First-principles data

Q: What does LDA give for W4SeS7 in R3m (+1% biaxial strain in the (0001) plane)?
A: The calculated band gap is 0.85 eV.